Relaxed structures from a DFT study of C2H2 adsorbed on Si-terminated NiSi2(111) precovered with 7.8 O per nm²

They can include metastable forms and reference structures, such as a clean host or a free molecule. Learned potentials proposed many of the starting structures, and made any amorphous part.

A slab (Ni36O9Si72), relaxed in rev-vdW-DF2 with the first 54 atoms held:
117
Lattice="11.5344 0 0 -5.7672 9.9891 0 0 0 27.5" pbc="T T F"
Si 0 2.22 6
Si 3.845 2.22 6
Si 7.69 2.22 6
Si -1.922 5.55 6
Si 1.922 5.55 6
Si 5.767 5.55 6
Si -3.845 8.879 6
Si 0 8.879 6
Si 3.845 8.879 6
Ni 1.922 1.11 6.785
Ni 5.767 1.11 6.785
Ni 9.612 1.11 6.785
Ni 0 4.44 6.785
Ni 3.845 4.44 6.785
Ni 7.69 4.44 6.785
Ni -1.922 7.769 6.785
Ni 1.922 7.769 6.785
Ni 5.767 7.769 6.785
Si 0 0 7.57
Si 3.845 0 7.57
Si 7.69 0 7.57
Si -1.922 3.33 7.57
Si 1.922 3.33 7.57
Si 5.767 3.33 7.57
Si -3.845 6.659 7.57
Si 0 6.659 7.57
Si 3.845 6.659 7.57
Si 1.922 1.11 9.139
Si 5.767 1.11 9.139
Si 9.612 1.11 9.139
Si 0 4.44 9.139
Si 3.845 4.44 9.139
Si 7.69 4.44 9.139
Si -1.922 7.769 9.139
Si 1.922 7.769 9.139
Si 5.767 7.769 9.139
Ni 0 0 9.924
Ni 3.845 0 9.924
Ni 7.69 0 9.924
Ni -1.922 3.33 9.924
Ni 1.922 3.33 9.924
Ni 5.767 3.33 9.924
Ni -3.845 6.659 9.924
Ni 0 6.659 9.924
Ni 3.845 6.659 9.924
Si 0 2.22 10.709
Si 3.845 2.22 10.709
Si 7.69 2.22 10.709
Si -1.922 5.55 10.709
Si 1.922 5.55 10.709
Si 5.767 5.55 10.709
Si -3.845 8.879 10.709
Si 0 8.879 10.709
Si 3.845 8.879 10.709
Si -1.905 3.332 12.282
Si 1.919 3.339 12.294
Si 5.771 3.336 12.266
Si 0.034 6.626 12.294
Si -3.759 6.655 12.282
Si 3.862 6.657 12.277
Si -5.754 9.984 12.289
Si -1.924 9.965 12.281
Si 1.919 9.981 12.281
Ni 3.84 2.194 13.011
Ni 7.68 2.225 13.029
Ni 5.84 5.598 12.973
Ni 0.002 8.847 13.026
Ni 3.831 8.865 13.035
Ni 0 2.231 13.053
Ni 1.96 5.552 13.143
Ni -3.84 8.859 13.094
Ni -1.854 5.514 13.152
Si 5.755 1.086 13.834
Si 9.618 1.103 13.842
Si 3.938 4.427 13.775
Si 1.925 1.119 13.905
Si 7.707 4.432 13.908
Si -1.896 7.758 13.937
Si 5.735 7.777 13.924
Si 1.91 7.787 14.005
Si 0.053 4.41 14.09
Si 5.862 5.629 15.31
Si 7.721 2.173 15.372
Si 3.793 2.265 15.429
Si 0.002 8.899 15.417
Si 3.766 8.854 15.446
Si 0.068 2.253 15.472
Si 2.043 5.549 15.532
Si -3.894 8.821 15.459
Si -1.874 5.533 15.561
Ni 4.044 4.49 15.994
Ni 5.766 1.143 16.093
Ni 9.755 1.052 16.051
Ni 1.955 1.064 16.159
Ni 7.706 4.428 16.233
Ni -1.996 7.808 16.222
Ni 5.684 7.712 16.289
Ni 1.874 7.824 16.371
Ni 0.063 4.446 16.48
Si 3.917 0.086 16.869
Si 9.483 3.173 17.049
Si 7.63 6.651 16.99
Si 5.771 9.874 17.022
Si 3.794 6.59 17.138
O 5.923 4.091 17.239
Si 0.016 6.695 17.17
Si 7.482 0.919 17.815
Si 5.399 2.652 17.843
O 1.072 0.641 17.947
O 1.923 9.332 17.866
O 8.97 1.777 17.957
O 1.348 3.945 17.957
Si 2.925 4.158 17.989
O -1.129 7.388 18.052
O 3.437 5.688 18.518
O 3.957 2.998 18.614
O 6.484 1.838 18.815

A slab (Ni36O9Si72), relaxed in rev-vdW-DF2 with the first 54 atoms held:
117
Lattice="11.5344 0 0 -5.7672 9.9891 0 0 0 27.5" pbc="T T F"
Si 0 2.22 6
Si 3.845 2.22 6
Si 7.69 2.22 6
Si -1.922 5.55 6
Si 1.922 5.55 6
Si 5.767 5.55 6
Si -3.845 8.879 6
Si 0 8.879 6
Si 3.845 8.879 6
Ni 1.922 1.11 6.785
Ni 5.767 1.11 6.785
Ni 9.612 1.11 6.785
Ni 0 4.44 6.785
Ni 3.845 4.44 6.785
Ni 7.69 4.44 6.785
Ni -1.922 7.769 6.785
Ni 1.922 7.769 6.785
Ni 5.767 7.769 6.785
Si 0 0 7.57
Si 3.845 0 7.57
Si 7.69 0 7.57
Si -1.922 3.33 7.57
Si 1.922 3.33 7.57
Si 5.767 3.33 7.57
Si -3.845 6.659 7.57
Si 0 6.659 7.57
Si 3.845 6.659 7.57
Si 1.922 1.11 9.139
Si 5.767 1.11 9.139
Si 9.612 1.11 9.139
Si 0 4.44 9.139
Si 3.845 4.44 9.139
Si 7.69 4.44 9.139
Si -1.922 7.769 9.139
Si 1.922 7.769 9.139
Si 5.767 7.769 9.139
Ni 0 0 9.924
Ni 3.845 0 9.924
Ni 7.69 0 9.924
Ni -1.922 3.33 9.924
Ni 1.922 3.33 9.924
Ni 5.767 3.33 9.924
Ni -3.845 6.659 9.924
Ni 0 6.659 9.924
Ni 3.845 6.659 9.924
Si 0 2.22 10.709
Si 3.845 2.22 10.709
Si 7.69 2.22 10.709
Si -1.922 5.55 10.709
Si 1.922 5.55 10.709
Si 5.767 5.55 10.709
Si -3.845 8.879 10.709
Si 0 8.879 10.709
Si 3.845 8.879 10.709
Si -1.9 3.326 12.28
Si 1.923 3.339 12.292
Si 5.772 3.334 12.271
Si -3.773 6.647 12.284
Si 0.031 6.61 12.294
Si 3.853 6.649 12.283
Si -5.745 9.977 12.288
Si -1.899 9.97 12.275
Si 1.937 9.971 12.276
Ni 0.009 2.219 13.049
Ni 3.843 2.206 13.033
Ni 7.695 2.219 13.021
Ni 5.822 5.578 12.983
Ni 0.024 8.826 13.016
Ni 3.843 8.856 13.044
Ni -1.875 5.506 13.149
Ni -3.805 8.868 13.071
Ni 1.956 5.539 13.154
Si 5.787 1.062 13.794
Si 9.624 1.099 13.84
Si 1.931 1.119 13.913
Si 3.925 4.449 13.859
Si 7.693 4.418 13.925
Si -1.884 7.747 13.929
Si 5.773 7.776 13.854
Si 1.928 7.765 14.009
Si 0.041 4.411 14.081
Si 5.851 5.641 15.324
Si 0.06 2.248 15.448
Si 7.715 2.17 15.367
Si 3.879 2.265 15.382
Si -3.815 8.883 15.428
Si -0.001 8.879 15.39
Si 3.783 8.838 15.467
Si -1.921 5.52 15.557
Si 2.026 5.561 15.587
Ni 5.769 1.124 16.06
Ni 9.76 1.053 16.054
Ni 4.017 4.519 16.104
Ni 5.796 7.787 16.148
Ni 2.022 1.168 16.209
Ni -1.975 7.784 16.224
Ni 7.646 4.412 16.254
Ni 1.853 7.841 16.354
Ni -0.022 4.422 16.456
Si 3.941 0.037 16.865
Si 9.433 3.167 17.046
Si 7.632 6.654 16.984
Si 5.805 9.906 16.979
Si 3.923 6.712 17.107
Si 0.034 6.653 17.191
O 5.858 4.069 17.325
Si 2.602 3.142 17.443
Si 7.468 0.899 17.816
Si 5.381 2.593 17.844
O 1.892 9.316 17.824
O 1.088 0.648 17.948
O 1.244 3.846 17.899
O 8.954 1.759 17.953
O -1.105 7.391 18.042
O 3.845 2.736 18.491
O 3.728 6.55 18.637
O 6.459 1.787 18.823

A slab (Ni36O9Si72), relaxed in rev-vdW-DF2 with the first 54 atoms held:
117
Lattice="11.5344 0 0 -5.7672 9.9891 0 0 0 27.5" pbc="T T F"
Si 0 2.22 6
Si 3.845 2.22 6
Si 7.69 2.22 6
Si -1.922 5.55 6
Si 1.922 5.55 6
Si 5.767 5.55 6
Si -3.845 8.879 6
Si 0 8.879 6
Si 3.845 8.879 6
Ni 1.922 1.11 6.785
Ni 5.767 1.11 6.785
Ni 9.612 1.11 6.785
Ni 0 4.44 6.785
Ni 3.845 4.44 6.785
Ni 7.69 4.44 6.785
Ni -1.922 7.769 6.785
Ni 1.922 7.769 6.785
Ni 5.767 7.769 6.785
Si 0 0 7.57
Si 3.845 0 7.57
Si 7.69 0 7.57
Si -1.922 3.33 7.57
Si 1.922 3.33 7.57
Si 5.767 3.33 7.57
Si -3.845 6.659 7.57
Si 0 6.659 7.57
Si 3.845 6.659 7.57
Si 1.922 1.11 9.139
Si 5.767 1.11 9.139
Si 9.612 1.11 9.139
Si 0 4.44 9.139
Si 3.845 4.44 9.139
Si 7.69 4.44 9.139
Si -1.922 7.769 9.139
Si 1.922 7.769 9.139
Si 5.767 7.769 9.139
Ni 0 0 9.924
Ni 3.845 0 9.924
Ni 7.69 0 9.924
Ni -1.922 3.33 9.924
Ni 1.922 3.33 9.924
Ni 5.767 3.33 9.924
Ni -3.845 6.659 9.924
Ni 0 6.659 9.924
Ni 3.845 6.659 9.924
Si 0 2.22 10.709
Si 3.845 2.22 10.709
Si 7.69 2.22 10.709
Si -1.922 5.55 10.709
Si 1.922 5.55 10.709
Si 5.767 5.55 10.709
Si -3.845 8.879 10.709
Si 0 8.879 10.709
Si 3.845 8.879 10.709
Si -1.898 3.328 12.278
Si 1.925 3.337 12.287
Si 5.773 3.34 12.276
Si -3.783 6.649 12.283
Si 0.033 6.611 12.284
Si 3.847 6.638 12.274
Si -5.742 9.971 12.286
Si -1.895 9.967 12.273
Si 1.947 9.974 12.279
Ni 0.005 2.216 13.048
Ni 3.849 2.203 13.025
Ni 7.699 2.23 13.033
Ni 5.811 5.581 13.007
Ni 0.03 8.827 13.012
Ni 3.859 8.841 13.048
Ni -1.88 5.512 13.134
Ni 1.945 5.533 13.149
Ni -3.803 8.874 13.069
Si 5.787 1.062 13.786
Si 9.628 1.089 13.831
Si 1.932 1.133 13.9
Si 3.914 4.444 13.868
Si -1.877 7.751 13.926
Si 5.792 7.778 13.901
Si 7.683 4.424 13.951
Si 1.933 7.768 13.997
Si 0.035 4.417 14.071
Si 7.726 2.162 15.378
Si 3.87 2.269 15.367
Si 5.84 5.653 15.358
Si 3.819 8.822 15.447
Si -3.822 8.94 15.413
Si 0.015 8.861 15.391
Si 0.06 2.266 15.454
Si -1.908 5.529 15.514
Si 2.009 5.553 15.576
Ni 9.779 1.031 16.04
Ni 5.761 1.104 16.047
Ni 3.987 4.528 16.136
Ni 2.013 1.195 16.195
Ni -2.01 7.771 16.228
Ni 5.84 7.783 16.24
Ni 7.646 4.368 16.259
Ni 1.896 7.83 16.371
Ni -0.036 4.46 16.465
Si 3.93 0.029 16.858
Si 9.473 3.151 17.022
Si 3.897 6.708 17.023
Si -5.707 9.923 17.004
Si -3.866 6.7 17.092
O 5.711 4.015 17.25
Si 0.058 6.696 17.18
Si 2.559 3.137 17.444
Si 7.491 0.931 17.806
Si 5.316 2.542 17.834
O 1.945 9.349 17.828
O 1.228 3.876 17.933
O 1.117 0.683 17.958
O 8.962 1.805 17.984
O 7.936 5.426 18.015
O -1.07 7.469 18.015
O 3.787 2.677 18.5
O 6.443 1.795 18.801

A slab (C2H2Ni36O9Si72), relaxed in rev-vdW-DF2 with the first 54 atoms held:
121
Lattice="11.5344 0 0 -5.7672 9.9891 0 0 0 27.5" pbc="T T F"
Si 0 2.22 6
Si 3.845 2.22 6
Si 7.69 2.22 6
Si -1.922 5.55 6
Si 1.922 5.55 6
Si 5.767 5.55 6
Si -3.845 8.879 6
Si 0 8.879 6
Si 3.845 8.879 6
Ni 1.922 1.11 6.785
Ni 5.767 1.11 6.785
Ni 9.612 1.11 6.785
Ni 0 4.44 6.785
Ni 3.845 4.44 6.785
Ni 7.69 4.44 6.785
Ni -1.922 7.769 6.785
Ni 1.922 7.769 6.785
Ni 5.767 7.769 6.785
Si 0 0 7.57
Si 3.845 0 7.57
Si 7.69 0 7.57
Si -1.922 3.33 7.57
Si 1.922 3.33 7.57
Si 5.767 3.33 7.57
Si -3.845 6.659 7.57
Si 0 6.659 7.57
Si 3.845 6.659 7.57
Si 1.922 1.11 9.139
Si 5.767 1.11 9.139
Si 9.612 1.11 9.139
Si 0 4.44 9.139
Si 3.845 4.44 9.139
Si 7.69 4.44 9.139
Si -1.922 7.769 9.139
Si 1.922 7.769 9.139
Si 5.767 7.769 9.139
Ni 0 0 9.924
Ni 3.845 0 9.924
Ni 7.69 0 9.924
Ni -1.922 3.33 9.924
Ni 1.922 3.33 9.924
Ni 5.767 3.33 9.924
Ni -3.845 6.659 9.924
Ni 0 6.659 9.924
Ni 3.845 6.659 9.924
Si 0 2.22 10.709
Si 3.845 2.22 10.709
Si 7.69 2.22 10.709
Si -1.922 5.55 10.709
Si 1.922 5.55 10.709
Si 5.767 5.55 10.709
Si -3.845 8.879 10.709
Si 0 8.879 10.709
Si 3.845 8.879 10.709
Si 3.84 0.001 12.278
Si 7.654 0.001 12.285
Si -1.867 3.33 12.289
Si 1.981 3.312 12.276
Si 5.806 3.349 12.262
Si -3.83 6.639 12.294
Si -0.011 6.63 12.294
Si 3.827 6.623 12.278
Si 5.768 9.967 12.275
Ni 0.095 2.225 13.045
Ni 7.706 2.262 13.046
Ni 3.802 8.83 12.985
Ni -3.856 8.863 13.02
Ni -0.047 8.865 13.039
Ni 3.938 2.229 13.084
Ni -1.91 5.525 13.11
Ni 1.898 5.502 13.087
Ni 5.765 5.558 13.067
Si 9.662 1.09 13.652
Si 1.991 1.078 13.849
Si 3.872 4.464 13.919
Si 1.879 7.763 13.853
Si 5.721 7.794 13.911
Si 5.836 1.061 13.951
Si -0.032 4.367 14.025
Si 7.684 4.468 13.98
Si -1.956 7.757 13.965
Si 4.051 2.245 15.423
Si 7.782 2.246 15.406
Si 1.84 5.449 15.432
Si 5.816 5.609 15.448
Si -3.885 8.824 15.385
Si 3.717 8.857 15.419
Si 0.061 2.023 15.504
Si -1.938 5.481 15.534
Si -0.074 8.902 15.453
Ni 9.609 1.036 15.839
Ni 2.219 1.092 16.077
Ni 1.772 7.626 16.085
Ni 3.861 4.605 16.22
Ni -1.951 7.676 16.216
Ni 5.684 7.774 16.208
Ni 5.988 1.079 16.272
Ni 7.664 4.386 16.317
Ni -0.015 4.203 16.371
Si 2.029 3.209 16.85
Si 5.727 3.256 16.935
Si 3.713 6.818 16.857
Si -0.053 6.619 17.013
Si 9.579 3.017 17.051
O 7.089 0.461 17.835
Si 8.682 0.655 17.896
O 3.175 0.766 17.916
Si -3.669 9.609 17.933
O 0.046 5.381 18.034
O 7.422 5.42 18.018
Si 6.94 6.931 18
C 3.149 3.949 18.147
C 4.55 3.978 18.189
O -3.245 8.015 18.152
Si 5.217 8.77 18.294
O 9.189 2.186 18.465
O -5.142 9.938 18.552
O 3.789 9.464 18.724
H 2.624 4.629 18.835
H 5.005 4.666 18.916
O 5.84 7.469 19.172

A slab (C2H2Ni36O9Si72), relaxed in rev-vdW-DF2 with the first 54 atoms held:
121
Lattice="11.5344 0 0 -5.7672 9.9891 0 0 0 27.5" pbc="T T F"
Si 0 2.22 6
Si 3.845 2.22 6
Si 7.69 2.22 6
Si -1.922 5.55 6
Si 1.922 5.55 6
Si 5.767 5.55 6
Si -3.845 8.879 6
Si 0 8.879 6
Si 3.845 8.879 6
Ni 1.922 1.11 6.785
Ni 5.767 1.11 6.785
Ni 9.612 1.11 6.785
Ni 0 4.44 6.785
Ni 3.845 4.44 6.785
Ni 7.69 4.44 6.785
Ni -1.922 7.769 6.785
Ni 1.922 7.769 6.785
Ni 5.767 7.769 6.785
Si 0 0 7.57
Si 3.845 0 7.57
Si 7.69 0 7.57
Si -1.922 3.33 7.57
Si 1.922 3.33 7.57
Si 5.767 3.33 7.57
Si -3.845 6.659 7.57
Si 0 6.659 7.57
Si 3.845 6.659 7.57
Si 1.922 1.11 9.139
Si 5.767 1.11 9.139
Si 9.612 1.11 9.139
Si 0 4.44 9.139
Si 3.845 4.44 9.139
Si 7.69 4.44 9.139
Si -1.922 7.769 9.139
Si 1.922 7.769 9.139
Si 5.767 7.769 9.139
Ni 0 0 9.924
Ni 3.845 0 9.924
Ni 7.69 0 9.924
Ni -1.922 3.33 9.924
Ni 1.922 3.33 9.924
Ni 5.767 3.33 9.924
Ni -3.845 6.659 9.924
Ni 0 6.659 9.924
Ni 3.845 6.659 9.924
Si 0 2.22 10.709
Si 3.845 2.22 10.709
Si 7.69 2.22 10.709
Si -1.922 5.55 10.709
Si 1.922 5.55 10.709
Si 5.767 5.55 10.709
Si -3.845 8.879 10.709
Si 0 8.879 10.709
Si 3.845 8.879 10.709
Si 3.85 0.01 12.281
Si 7.657 0.002 12.288
Si -1.869 3.327 12.284
Si 1.99 3.327 12.278
Si 5.816 3.352 12.268
Si -0.009 6.637 12.293
Si 3.828 6.637 12.284
Si -3.83 6.651 12.288
Si 5.768 9.969 12.27
Ni 0.102 2.221 13.014
Ni 3.804 8.841 13.005
Ni -3.85 8.876 13.021
Ni 3.945 2.237 13.082
Ni 7.713 2.253 13.063
Ni -1.924 5.526 13.07
Ni 1.9 5.524 13.09
Ni 5.766 5.566 13.066
Ni -0.042 8.863 13.051
Si 9.679 1.101 13.665
Si 1.995 1.093 13.851
Si 3.865 4.471 13.92
Si 1.881 7.78 13.925
Si 5.741 7.804 13.894
Si 5.835 1.053 13.97
Si -0.034 4.389 13.97
Si 7.683 4.462 13.971
Si -1.948 7.75 13.959
Si 4.052 2.257 15.421
Si 7.813 2.26 15.44
Si 1.834 5.499 15.436
Si 5.829 5.615 15.447
Si -3.845 8.874 15.383
Si 3.781 8.927 15.431
Si 0.095 2.095 15.453
Si -1.989 5.487 15.497
Si -0.065 8.852 15.469
Ni 9.67 1.103 15.862
Ni 2.203 1.176 16.09
Ni 3.845 4.621 16.229
Ni -1.913 7.677 16.209
Ni 1.873 7.717 16.175
Ni 5.737 7.802 16.19
Ni 6.027 1.056 16.282
Ni -0.028 4.357 16.284
Ni 7.648 4.384 16.318
Si 3.83 6.816 16.767
Si 5.719 3.249 16.915
Si 1.94 3.296 16.915
Si 9.672 3.105 17.094
Si -0.076 6.525 17.107
O 7.14 0.584 17.86
Si 8.735 0.723 17.916
O 3.224 0.799 17.892
Si -3.611 9.635 17.908
O 7.48 5.444 18.015
Si 6.991 6.952 17.98
O 1.064 7.233 17.986
O -3.199 8.039 18.138
C 3.156 3.993 18.157
C 4.559 3.972 18.183
Si 5.264 8.815 18.281
O 9.281 2.236 18.49
O -5.083 9.964 18.54
O 3.837 9.506 18.714
H 2.682 4.707 18.849
H 5.039 4.651 18.903
O 5.879 7.498 19.139

A slab (C2H2Ni36O9Si72), relaxed in rev-vdW-DF2 with the first 54 atoms held:
121
Lattice="11.5344 0 0 -5.7672 9.9891 0 0 0 27.5" pbc="T T F"
Si 0 2.22 6
Si 3.845 2.22 6
Si 7.69 2.22 6
Si -1.922 5.55 6
Si 1.922 5.55 6
Si 5.767 5.55 6
Si -3.845 8.879 6
Si 0 8.879 6
Si 3.845 8.879 6
Ni 1.922 1.11 6.785
Ni 5.767 1.11 6.785
Ni 9.612 1.11 6.785
Ni 0 4.44 6.785
Ni 3.845 4.44 6.785
Ni 7.69 4.44 6.785
Ni -1.922 7.769 6.785
Ni 1.922 7.769 6.785
Ni 5.767 7.769 6.785
Si 0 0 7.57
Si 3.845 0 7.57
Si 7.69 0 7.57
Si -1.922 3.33 7.57
Si 1.922 3.33 7.57
Si 5.767 3.33 7.57
Si -3.845 6.659 7.57
Si 0 6.659 7.57
Si 3.845 6.659 7.57
Si 1.922 1.11 9.139
Si 5.767 1.11 9.139
Si 9.612 1.11 9.139
Si 0 4.44 9.139
Si 3.845 4.44 9.139
Si 7.69 4.44 9.139
Si -1.922 7.769 9.139
Si 1.922 7.769 9.139
Si 5.767 7.769 9.139
Ni 0 0 9.924
Ni 3.845 0 9.924
Ni 7.69 0 9.924
Ni -1.922 3.33 9.924
Ni 1.922 3.33 9.924
Ni 5.767 3.33 9.924
Ni -3.845 6.659 9.924
Ni 0 6.659 9.924
Ni 3.845 6.659 9.924
Si 0 2.22 10.709
Si 3.845 2.22 10.709
Si 7.69 2.22 10.709
Si -1.922 5.55 10.709
Si 1.922 5.55 10.709
Si 5.767 5.55 10.709
Si -3.845 8.879 10.709
Si 0 8.879 10.709
Si 3.845 8.879 10.709
Si 3.871 0.044 12.274
Si 1.965 3.321 12.283
Si 5.84 3.33 12.305
Si 9.576 3.295 12.294
Si -0.001 6.643 12.298
Si 3.864 6.638 12.303
Si 7.693 6.651 12.291
Si 1.901 9.95 12.289
Si 5.746 9.963 12.273
Ni 0.006 2.193 12.983
Ni -1.945 5.501 12.994
Ni -3.826 8.942 12.968
Ni 7.708 2.145 13.081
Ni 3.903 2.257 13.062
Ni 1.946 5.523 13.082
Ni 5.801 5.548 13.061
Ni -0.054 8.874 13.062
Ni 3.823 8.858 13.078
Si -0.015 4.414 13.746
Si -1.975 7.723 13.829
Si 1.87 7.757 13.845
Si 5.812 7.764 13.8
Si 9.659 1.096 13.925
Si 1.996 1.155 13.871
Si 3.925 4.463 13.877
Si 5.797 1.083 13.982
Si 7.64 4.371 14.033
Si 0.117 2.284 15.299
Si -3.797 8.956 15.298
Si -1.884 5.36 15.374
Si 3.787 8.857 15.431
Si 4.122 2.388 15.481
Si -0.213 8.765 15.505
Si 7.807 2.09 15.556
Si 2.306 5.42 15.603
Ni 0.259 4.513 15.968
Ni 5.758 7.868 15.99
Ni 4.667 4.74 16.079
Ni -2.166 7.544 16.076
Ni 1.787 7.66 16.052
Ni 9.879 1.047 16.225
Ni 2.11 1.288 16.174
Ni 5.925 0.861 16.259
Ni 7.908 4.238 16.295
Si 0.316 0.071 16.882
Si -0.265 6.583 16.902
Si 3.88 6.853 16.914
Si 2.152 9.805 17.073
Si 1.505 3.135 17.463
Si 3.793 0.542 17.58
Si -1.364 2.814 17.585
Si 6.461 5.293 17.759
O 9.025 3.881 17.917
O 0.831 7.203 17.887
Si -3.525 8.002 17.891
Si 4.339 3.464 18.031
O -5.024 8.859 17.988
O 4.508 1.832 18.438
O 0.094 3.067 18.392
O 2.737 3.737 18.423
O 7.273 6.554 18.506
C 3.584 7.782 18.544
O -2.511 9.251 18.547
C 2.924 8.968 18.608
O 5.511 4.374 18.835
H 4.065 7.399 19.454
H 2.874 9.496 19.57

A slab (Ni36O9Si72), relaxed in rev-vdW-DF2 with the first 54 atoms held:
117
Lattice="11.5344 0 0 -5.7672 9.9891 0 0 0 27.5" pbc="T T F"
Si 0 2.22 6
Si 3.845 2.22 6
Si 7.69 2.22 6
Si -1.922 5.55 6
Si 1.922 5.55 6
Si 5.767 5.55 6
Si -3.845 8.879 6
Si 0 8.879 6
Si 3.845 8.879 6
Ni 1.922 1.11 6.785
Ni 5.767 1.11 6.785
Ni 9.612 1.11 6.785
Ni 0 4.44 6.785
Ni 3.845 4.44 6.785
Ni 7.69 4.44 6.785
Ni -1.922 7.769 6.785
Ni 1.922 7.769 6.785
Ni 5.767 7.769 6.785
Si 0 0 7.57
Si 3.845 0 7.57
Si 7.69 0 7.57
Si -1.922 3.33 7.57
Si 1.922 3.33 7.57
Si 5.767 3.33 7.57
Si -3.845 6.659 7.57
Si 0 6.659 7.57
Si 3.845 6.659 7.57
Si 1.922 1.11 9.139
Si 5.767 1.11 9.139
Si 9.612 1.11 9.139
Si 0 4.44 9.139
Si 3.845 4.44 9.139
Si 7.69 4.44 9.139
Si -1.922 7.769 9.139
Si 1.922 7.769 9.139
Si 5.767 7.769 9.139
Ni 0 0 9.924
Ni 3.845 0 9.924
Ni 7.69 0 9.924
Ni -1.922 3.33 9.924
Ni 1.922 3.33 9.924
Ni 5.767 3.33 9.924
Ni -3.845 6.659 9.924
Ni 0 6.659 9.924
Ni 3.845 6.659 9.924
Si 0 2.22 10.709
Si 3.845 2.22 10.709
Si 7.69 2.22 10.709
Si -1.922 5.55 10.709
Si 1.922 5.55 10.709
Si 5.767 5.55 10.709
Si -3.845 8.879 10.709
Si 0 8.879 10.709
Si 3.845 8.879 10.709
Si -1.877 3.341 12.288
Si 1.975 3.301 12.28
Si 5.802 3.337 12.263
Si -0.001 6.638 12.292
Si 3.829 6.615 12.289
Si 7.693 6.646 12.29
Si -1.926 9.978 12.27
Si 1.893 9.986 12.289
Si 5.765 9.961 12.279
Ni 0.072 2.22 13.039
Ni 3.806 8.825 13.004
Ni -3.861 8.867 13.03
Ni -0.039 8.874 13.05
Ni 3.931 2.204 13.056
Ni 7.706 2.257 13.059
Ni -1.909 5.549 13.087
Ni 1.896 5.495 13.082
Ni 5.77 5.545 13.069
Si 9.652 1.082 13.638
Si 1.985 1.086 13.853
Si 3.871 4.422 13.895
Si 1.878 7.757 13.868
Si 5.721 7.779 13.93
Si 5.828 1.07 13.975
Si -0.031 4.375 14.013
Si 7.702 4.476 13.974
Si -1.956 7.777 13.979
Si 4.053 2.19 15.432
Si 7.76 2.281 15.427
Si 1.868 5.408 15.44
Si -3.918 8.81 15.406
Si 0.102 2.06 15.51
Si -1.915 5.532 15.495
Si 5.78 5.548 15.466
Si 3.741 8.817 15.478
Si -0.045 8.893 15.476
Ni 9.635 1.032 15.817
Ni 2.187 1.088 16.069
Ni 1.814 7.586 16.089
Ni 3.869 4.409 16.184
Ni -1.946 7.698 16.235
Ni 5.667 7.712 16.217
Ni 5.992 1.102 16.315
Ni -0.054 4.238 16.345
Ni 7.73 4.439 16.296
Si 2.006 3.264 16.939
Si 3.721 6.613 16.899
Si 9.585 3.027 17.018
Si 5.763 3.335 16.992
Si -0.033 6.63 17.039
O 7.106 0.395 17.792
Si 8.693 0.609 17.869
O 3.17 0.815 17.921
Si -3.655 9.636 17.924
O 0.003 5.374 18.038
O 7.491 5.436 18.006
Si 6.965 6.933 18.006
O -3.225 8.04 18.139
Si 5.241 8.751 18.283
O 9.206 2.144 18.405
O -5.14 9.94 18.531
O 3.799 9.43 18.698
O 5.874 7.474 19.18
